DFT results

[transition-state theory on rev-vdW-DF2//r2SCAN+rVV10] Si0.5Ge0.5(100) surface with each dimer's Si bearing OH and its Ge bearing H, on alternate sides of the dimer row, reaction Ge-H* + MoCl5 → Ge-MoCl4* + HCl, 1.22 nm² supercell, gas pressure 10 Pa (remark: this method missed its lab check on sticking probabilities; a higher saddle may lie on the way; an unconfirmed saddle; one random arrangement of the alloy; with estimated vibrations): log10 of the first-order rate constant for reaction of the adsorbed species, in s⁻¹, at 250 °C = 5.4
[r2SCAN+rVV10] TiN(111) capped by 1 ML O in the next-layer N positions, with one in three O bearing H, (1,3-cyclohexadiene)(p-cymene)ruthenium adsorbed, supercell area of 0.93 nm² (remark: crowded by its periodic images): nearest-neighbor distance from the molecule's Ru to surface H = 2.70 Å, Bader charge of the adsorbate = 0.05 e